Within PBEsol, InNbO2S2 [P21] (+0.8% biaxial strain in the (001) plane) is found to have an energy relative to the unstrained cell of 0.840 meV/atom and a mean in-plane stress, positive in tension of 1.282 GPa. Within SevenNet-0 (machine-learned potential), Al4SnO8 [C2/m] (-1.5% biaxial strain in the (001) plane) is found to have an energy relative to the unstrained cell of 4.919 meV/atom and a mean in-plane stress, positive in tension of -4.830 GPa. Within MACE-MPA-0+D3(BJ) (machine-learned potential), fergusonite YNbO4 (-1.6% uniaxial deformation along [100]) is found to have an energy relative to the unstrained cell of 1.646 meV/atom and a uniaxial stress, positive in tension of -2.692 GPa. rhombohedral Cr2Se3 ((0001) plane strained biaxially by +1.2%) was studied in SevenNet-l3i5 (machine-learned potential), where its energy relative to the unstrained cell equals 1.899 meV/atom and its mean in-plane stress, positive in tension equals 1.232 GPa. Within PBEsol, the strontium barium fluoride SrBa2F6 [P-3m1, trigonal] (sheared by +1.12% between the [0001] and [11-20] axes) is found to have an energy relative to the unstrained cell of 0.201 meV/atom and a shear stress of 0.322 GPa. ordered Hf0.5Zr0.5GeO4 [P2, monoclinic] (sheared by +3.38% between the [010] and [001] axes) was studied in PBEsol, where its energy relative to the unstrained cell equals 1.226 meV/atom and its shear stress equals 1.058 GPa. Within MACE-MPA-0 (machine-learned potential), Cd3Hg3Be5ZnS12 [P31m] (-4.5% biaxial strain in the (0001) plane, other dimensions held) is found to have an energy relative to the unstrained cell of 35.23 meV/atom and a mean in-plane stress, positive in tension of -6.754 GPa. Within PET-MAD-S 1.6 (machine-learned potential), Ga3Al3NAs5 [Pm, monoclinic] (+2.4% uniaxial deformation along [001]) is found to have an energy relative to the unstrained cell of 4.362 meV/atom and a uniaxial stress, positive in tension of 2.878 GPa. Within GFN1-xTB (tight binding), In5P4As [R3m] (+2.25% shear strain between [0001] and [1-100]) is found to have an energy relative to the unstrained cell of 0.816 meV/atom and a shear stress of 0.438 GPa. CdHgTe2 [P3m1] (-0.5% uniaxial strain along [11-20]) was studied in PET-OMAD-S (machine-learned potential), where its energy relative to the unstrained cell equals 0.093 meV/atom and its uniaxial stress, positive in tension equals -0.171 GPa. Within r2SCAN, ordered Sc0.5In0.5N [R-3m, rhombohedral] (-4.5% axial strain along [0001] at fixed cross-section) is found to have an energy relative to the unstrained cell of 29.86 meV/atom and a uniaxial stress, positive in tension of -18.05 GPa. HfZr2NbO8 [Pmm2] (+3% uniaxial strain along [100], other dimensions held) was studied in PBE, where its energy relative to the unstrained cell equals 10.81 meV/atom and its uniaxial stress, positive in tension equals 9.918 GPa.